{"formula": "Sc3Ir2Cu", "sg": "Cmmm", "case": "(1 0 0)-oriented surface, 4.6 Å slab", "xc": "DFT-LDA", "remark": "doubtful: it includes the strain energy of another functional's geometry", "γ_surf [J m-2]": 1.86}